Hf6IrMo11O48 (Cm) was studied in r²SCAN+rVV10, where its average volume per atom equals 15.0 A^3/atom.